DFT results

| Crystal | Symmetry | Case | Method | Result |
|---|---|---|---|---|
| ZnCd3Se4 | Amm2 | - | HSE06 | mean separation ⟨d⟩ between cadmium and its 4 closest neighbors 2.655 Å |
| TiPtSi | P63mc | neutral Si vacancy, 36-atom cell, from the pure elements | MACE-MPA-0 (machine-learned potential) | formation energy 2.49 eV |
| Fe4CoAl | P4/mmm | - | r2SCAN | electronic DOS in a window of about ±0.4 eV centered on the Fermi energy 0.579 states/eV per atom; spin polarization near the Fermi level -48.39 %; maximum site-projected spin moment 2.910 Bohr magnetons |
| CeN | Fm-3m | neutral Ce vacancy (V(Ce)), cell size N_atoms = 32 | PBEsol | maximum site-projected spin moment 0.055 Bohr magnetons |